Simulation summary

According to ωB97M-V//r²SCAN+rVV10, N2 adsorbed on chlorinated monoclinic HfO2(-111), with 2.3 terminal Cl and 6.9 bridging Cl per nm² (coverage 0.76 per nm², intact) (remark: not checked against measurements) has an energy of adsorption, negative when adsorption is favorable of -0.14 eV.
According to ωB97M-V//r²SCAN+rVV10, clean alpha-phase Al2O3(1-102) substrate after SiH4 adsorption (coverage 0.82 per nm², intact) (remark: not checked against measurements) has an energy of adsorption, negative when adsorption is favorable of -0.81 eV.
At the RPBE//rev-vdW-DF2 level, Br_ads on C54-TiSi2(111) with Si termination and a preadsorbed Si areal density of 17.6 nm⁻² (1.36 nm² cell) (remark: the same calculation in rev-vdW-DF2 missed its lab check on clean surfaces; the surface itself rearranges; the layer rearranges into a lower form than its reference; the layer has a lower arrangement that the search missed; the search may have missed a lower arrangement of the layer) shows an Ead (negative = bound) of -2.91 eV and an adsorption energy relative to that on the clean surface (positive = destabilized) of -0.50 eV.
At the RPA@PBEsol//r²SCAN+rVV10 level, H2S(ads) on dehydrated amorphous SiO2, 1.4 free OH per 100 Å², strained Si exposed (coverage 0.69 per nm², intact) (remark: the same calculation in CCSD(T)-corrected RPA+rSE missed its lab check; one small patch, and a learned potential made the glass; the surface is metastable, as it has a lower form) shows an energy of adsorption, negative when adsorption is favorable of -0.36 eV.